DFT results

| formula | space group | functional | formation enthalpy [eV/atom] |
|---|---|---|---|
| EuSb₂O₆ | P3̄1m, trigonal | r²SCAN | -2.1 |